Computed values

tantalum niobium hafnium germanium oxide glass (Ta0.39Nb0.31Hf0.18Ge0.12O2.35); r2SCAN+rVV10 (remark: a learned potential made the glass); density 6.24 g/cm³